Task: estimate the PBE+U result for Mn2PCl in R-3m, No. 166.
Answer: net spin moment 0.00 μ_B/atom